First-principles data

Compound	Symmetry	Case	Method	Remark	Result
Ru$_{5}$Co	No. 155	-	DFT (r2SCAN)	-	a 4.618 angstrom; c lattice constant 12.64 angstrom; ρ$_{calc}$ 12.04 g/cm3; average distance from each atom to its closest neighbor 2.605 angstrom; smallest interatomic separation 2.603 angstrom
YScInN3	Pmmn	-	hybrid DFT (HSE06)	-	a 3.305 angstrom; cell parameter along the b axis 4.715 angstrom; c lattice constant 9.845 angstrom; ρ$_{calc}$ 6.293 g/cm3; average distance from each atom to its closest neighbor 2.299 angstrom; smallest interatomic separation 2.227 angstrom
LaPt$_{4}$Al$_{3}$	No. 166	Zn at the Al position (8-fold site), 1 in 21	DFT (r2SCAN)	-	a 4.270 angstrom; c lattice constant 26.91 angstrom; average distance from the impurity site to the 8 nearest atoms 2.592 angstrom; relative change in volume per atom -0.057 %
Zr6CuTe2	P31m	Cl substituting for Te, 1 in 12	DFT (r2SCAN)	-	a 7.634 angstrom; c lattice constant 3.810 angstrom; average distance from the impurity site to the 9 nearest atoms 2.961 angstrom; relative change in volume per atom -0.709 %
Cs$_{2}$PdHgBr$_{6}$	No. 139	-	DFT (r2SCAN)	-	a 7.906 angstrom; c lattice constant 11.14 angstrom
Ba$_{2}$CrNbO$_{6}$	No. 225	Zn at the Cr position, 1 in 4	DFT (r2SCAN)	not the ground state	a 8.069 angstrom; average distance from the impurity site to the 6 nearest atoms 2.095 angstrom; relative change in volume per atom 0.578 %
stannite Cu2HgSnSe4	I-42m	Bi substituting for Se, 1 in 16	DFT (r2SCAN)	-	a 5.872 angstrom; c lattice constant 11.65 angstrom; average distance from the impurity site to the 4 nearest atoms 2.726 angstrom; relative change in volume per atom 1.643 %
Ag$_{3}$TeSe$_{3}$Br	No. 160	N at the Se position, 1 in 12	DFT (r2SCAN)	-	a 8.032 angstrom; c lattice constant 11.65 angstrom; average distance from the impurity site to the 4 nearest atoms 2.135 angstrom; relative change in volume per atom -4.631 %